DFT results

amorphous Ga-Zn oxide (Ga:Zn = 1:1), O atom (bonded to 1 Ga and 2 Zn; 2.41 Å from the defect) at an O vacancy with one H 2.4 Å away (charge -1; as H on metal; the missing O was bonded to 1 Ga and 2 Zn; the metals nearest to the vacant site are Ga at 1.4 Å, Zn at 1.6 Å, Zn at 1.7 Å, Ga at 3.3 Å and Ga at 3.4 Å); LAK on r2SCAN geometries (remark: such values missed their lab check; a learned potential made the glass; metals trap two of the electrons); quadrupole coupling C_Q of ¹⁷O 3.99 MHz
amorphous ternary oxide containing indium and gallium in a mole ratio of 2 to 1, O atom (bonded to 3 In and 1 Ga; 2.44 Å from the defect) at an O vacancy holding two H (charge 0; as two H on metals; the missing O was bonded to 1 In and 2 Ga; nearest metals Ga at 2.0 Å, Ga at 2.1 Å, In at 2.4 Å, In at 2.9 Å and Ga at 3.6 Å); HSE06 on r2SCAN geometries (remark: such values missed their lab check; a learned potential made the glass; the sign means little, as η is near 1); quadrupole coupling C_Q of ¹⁷O 3.55 MHz
amorphous ternary oxide containing gallium and zinc in a mole ratio of 1 to 5, O atom (bonded to 4 Zn; to 5 Zn without the defect; 3.24 Å from the defect) at an O vacancy (charge 0; the missing O was bonded to 1 Ga and 2 Zn; nearest metals Zn at 1.6 Å, Zn at 1.6 Å, Ga at 2.4 Å, Zn at 2.7 Å and Zn at 2.8 Å); DFT-r2SCAN (remark: such values missed their lab check; a learned potential made the glass); quadrupole coupling C_Q of ¹⁷O 4.19 MHz; field-gradient asymmetry η 0.70
non-crystalline InGaZnO₄ formed by cooling at 270 kelvin per picosecond, O atom (bonded to 2 In and 2 Ga; 2.87 Å from the defect) at an O vacancy with one H 4.0 Å away (charge +1; as H on metal; the missing O was bonded to 1 In and 2 Zn; the metals nearest to the vacant site are Zn at 1.8 Å, In at 2.2 Å, Zn at 2.3 Å, In at 2.8 Å and Ga at 3.1 Å); LAK on r2SCAN geometries (remark: such values missed their lab check; a learned potential made the glass; includes a lasting rearrangement of the glass); quadrupole coupling C_Q of ¹⁷O 3.42 MHz
amorphous ternary oxide containing indium and gallium in a mole ratio of 1 to 5, O atom (bonded to 1 In and 2 Ga; 3.79 Å from the defect) at interstitial H (charge -1; as H on metal; nearest metals Ga at 1.7 Å, In at 1.8 Å, Ga at 2.3 Å, In at 2.8 Å and Ga at 3.6 Å); HSE06 on r2SCAN geometries (remark: such values missed their lab check; a learned potential made the glass; usually not the lowest form at this charge); quadrupole coupling C_Q of ¹⁷O 6.33 MHz
amorphous phase of In-Ga-Zn-O with 10:1:1 cation stoichiometry, O atom (bonded to 4 In; 2.74 Å from the defect) at an O vacancy (charge 0; the missing O was bonded to 4 In; nearest metals In at 1.4 Å, In at 2.1 Å, In at 2.2 Å, In at 2.5 Å and In at 3.8 Å); LAK on r2SCAN geometries (remark: such values missed their lab check; a learned potential made the glass; it may ionize in a larger cell); quadrupole coupling C_Q of ¹⁷O 0.68 MHz
amorphous ternary oxide containing indium and zinc in a mole ratio of 1 to 2, O atom (bonded to 2 In and 2 Zn at 1.96 to 2.18 Å), defect-free, quenched sample 6; HSE06 on r2SCAN geometries (remark: such values missed their lab check; a learned potential made the glass); quadrupole coupling C_Q of ¹⁷O -1.50 MHz
amorphous phase of In-Ga-Zn-O with 2:1:2 cation stoichiometry, O atom (bonded to 1 In and 3 Zn; 3.55 Å from the defect) at an O vacancy with one H 2.2 Å away (charge -1; as H on metal; the missing O was bonded to 3 In and 1 Ga; the metals nearest to the vacant site are Ga at 1.6 Å, In at 2.2 Å, In at 2.5 Å, In at 2.5 Å and Ga at 3.4 Å); DFT-r2SCAN (remark: such values missed their lab check; a learned potential made the glass; it may ionize in a larger cell; metals trap two of the electrons, and in HSE06 such forms are almost never as stable as charge +1; the sign means little, as η is near 1); quadrupole coupling C_Q of ¹⁷O -2.44 MHz; field-gradient asymmetry η 1
amorphous phase of In-Ga-Zn-O with 3:1:1 cation stoichiometry, O atom (bonded to 3 In and 1 Ga; to 2 In and 1 Ga without the defect; 1.89 Å from the defect) at an O vacancy holding one H (charge -1; as H on metal; the missing O was bonded to 2 In and 1 Ga; nearest metals In at 2.0 Å, Ga at 2.2 Å, In at 2.3 Å, In at 3.4 Å and Ga at 3.6 Å); LAK on r2SCAN geometries (remark: such values missed their lab check; a learned potential made the glass; metals trap two of the electrons, and in HSE06 such forms are almost never as stable as charge +1); quadrupole coupling C_Q of ¹⁷O -3.01 MHz
amorphous ternary oxide containing gallium and zinc in a mole ratio of 2 to 1, O atom (bonded to 2 Ga and 1 Zn; 3.71 Å from the defect) at interstitial H (charge +1; as a hydroxyl; nearest metals Ga at 2.4 Å, Zn at 2.5 Å, Zn at 2.6 Å, Ga at 2.8 Å and Ga at 3.1 Å); LAK on r2SCAN geometries (remark: such values missed their lab check; a learned potential made the glass); quadrupole coupling C_Q of ¹⁷O 5.05 MHz
amorphous ternary oxide containing indium and zinc in a mole ratio of 2 to 1, O atom (bonded to 4 In; 2.85 Å from the defect) at an O vacancy (charge 0; the missing O was bonded to 3 In and 1 Zn; nearest metals Zn at 1.8 Å, In at 1.8 Å, In at 2.5 Å, In at 2.7 Å and Zn at 3.8 Å); DFT-r2SCAN (remark: such values missed their lab check; a learned potential made the glass); quadrupole coupling C_Q of ¹⁷O 2.40 MHz; field-gradient asymmetry η 0.88
amorphous Ga₂O₃, O atom (bonded to 4 Ga; 2.93 Å from the defect) at interstitial H (charge +1; as a hydroxyl; nearest metals Ga at 2.5 Å, Ga at 2.5 Å, Ga at 2.6 Å, Ga at 2.8 Å and Ga at 2.8 Å); HSE06 on r2SCAN geometries (remark: such values missed their lab check; a learned potential made the glass); quadrupole coupling C_Q of ¹⁷O -1.97 MHz
amorphous phase of In-Ga-Zn-O with 1:4:1 cation stoichiometry, O atom (bonded to 3 Ga; 3.80 Å from the defect) at an O vacancy holding two H (charge +2; as one H on metal and a hydroxyl; the missing O was bonded to 2 Ga and 1 Zn; nearest metals Ga at 1.8 Å, Ga at 1.9 Å, Zn at 2.6 Å, Ga at 2.9 Å and Ga at 3.7 Å); DFT-r2SCAN (remark: such values missed their lab check; a learned potential made the glass); quadrupole coupling C_Q of ¹⁷O 5.74 MHz; field-gradient asymmetry η 0.19
amorphous phase of In-Ga-Zn-O with 1:2:1 cation stoichiometry, O atom (bonded to 1 In, 1 Ga and 2 Zn; to 1 In, 1 Ga and 1 Zn without the defect; 3.98 Å from the defect) at interstitial H (charge +1; as a hydroxyl; nearest metals Ga at 2.5 Å, Ga at 2.5 Å, Zn at 2.9 Å, In at 3.0 Å and In at 3.9 Å); DFT-r2SCAN (remark: such values missed their lab check; a learned potential made the glass); quadrupole coupling C_Q of ¹⁷O -2.06 MHz; field-gradient asymmetry η 0.63
amorphous ternary oxide containing gallium and zinc in a mole ratio of 5 to 1, O atom (neighbours Ga at 1.81 Å (which has 4 O), Ga at 1.89 Å (5 O), Ga at 2.03 Å (5 O); 2.26 Å from the defect) at an O vacancy (charge +2; the missing O was bonded to 3 Ga; nearest metals Ga at 2.2 Å, Ga at 2.5 Å, Ga at 2.6 Å, Ga at 3.1 Å and Zn at 3.1 Å); DFT-r2SCAN (remark: such values missed their lab check; a learned potential made the glass); quadrupole coupling C_Q of ¹⁷O 4.78 MHz; field-gradient asymmetry η 0.61
amorphous phase of In-Ga-Zn-O with 2:3:1 cation stoichiometry, O atom (bonded to 4 In; 2.75 Å from the defect) at an O vacancy holding one H (charge +1; as H on metal; the missing O was bonded to 1 In and 2 Ga; nearest metals Ga at 1.6 Å, In at 2.5 Å, Ga at 2.8 Å, Ga at 2.8 Å and In at 3.2 Å); HSE06 on r2SCAN geometries (remark: such values missed their lab check; a learned potential made the glass; includes a lasting rearrangement of the glass); quadrupole coupling C_Q of ¹⁷O 1.35 MHz